{"formula": "ZrGe", "sg": "Pnma", "xc": "r2SCAN meta-GGA", "calculated band gap [eV]": 0.0, "lab value": "band gap 0 eV (metallic, no gap)"}
{"formula": "Er₄SiTe₃", "sg": "Cmmm", "xc": "r2SCAN meta-GGA", "remark": "4f levels left out", "calculated band gap [eV]": 0.0}
{"formula": "Ta5NbC4", "sg": "C2/m", "xc": "r2SCAN meta-GGA", "calculated band gap [eV]": 0.0}
{"formula": "ordered SrHf₀.₁₂₅Zr₀.₈₇₅O₃", "sg": "P-1", "xc": "r2SCAN0", "calculated band gap [eV]": 6.5}
{"formula": "K₈Li₈Pb₇AlF₄₈", "sg": "P312", "xc": "r2SCAN meta-GGA", "calculated band gap [eV]": 0.2}
{"formula": "ordered Ag₂Te₀.₅Se₂.₅", "sg": "P1", "xc": "DD-r2SCANH with spin-orbit coupling", "calculated band gap [eV]": 1.1}
{"formula": "Y3GeN2", "sg": "C2/m", "xc": "HSE06 hybrid DFT", "calculated band gap [eV]": 0.0}
{"formula": "Y₃Au₃Bi₄", "sg": "I-43d", "xc": "HSE06 hybrid DFT", "calculated band gap [eV]": 0.7}